ZnTa2O6 (zinc tantalate) (P42/mnm, tetragonal) by PBE0 → calculated VBM–CBM gap 5.28 eV [measured: ZnTa2O6 (Pbcn): band gap = 4.36 eV]
KIn(TeO3)2 (Pnma, orthorhombic) by DFT-PBEsol → calculated VBM–CBM gap 2.80 eV
thallium chromium selenide TlCr5Se8 (C2/m, monoclinic), on the r2SCAN structure by PBEsol-1/2 → calculated VBM–CBM gap 0.37 eV
cotunnite-type lead dibromide (Pnma, orthorhombic), on the r2SCAN+rVV10 structure by PBE0 → calculated VBM–CBM gap 4.73 eV [measured: band gap = 4.23 eV (from exciton spectrum)]